Calculated properties

- Y2NiAg (Amm2): AM05 average volume per atom 21.6 Å3/atom